a C dangling bond (backed by three Si, a C adatom over a second-layer C) with added F near the interface of SiO2 on the polar faces of 4H-SiC, 0.4 Å into the amorphous SiO2 from interface 1, the Si face, (0001), of 4H-SiC against SiO2 by HSE06 (remark: one site in one model; the site was built around H, so may be tight; a lower structure may be missing; not checked against measurements) → binding energy (positive if bound) relative to interstitial F 7.3 Å into the 4H-SiC (Fermi level at the VBM of 4H-SiC) 2.05 eV, binding energy (positive if bound) relative to interstitial F 7.3 Å into the 4H-SiC (Fermi level at mid-gap of 4H-SiC) 4.24 eV, binding energy (positive if bound) relative to interstitial F 7.3 Å into the 4H-SiC (Fermi level at the CBM of 4H-SiC) 3.59 eV